Calculations on alpha-Sr2VO4 with PBEsol yield a magnetic moment of 0.12 Bohr magnetons per atom. Calculations on a cubic CrIr3(311) slab [Pm-3m, cubic] (5.7 Å film) with PBEsol yield a magnetic moment of 0.46 Bohr magnetons per atom.